First-principles data

| compound | symmetry | case | theory | largest lasting moment of a d shell in the paramagnet [μB] | largest instantaneous moment of a d shell [μB] |
|---|---|---|---|---|---|
| Ba₂LaFeO₆ | Fm3̄m | Sc_La, on 1 of 4 sublattice sites | PBEsol+DMFT | 2.949 | 3.202 |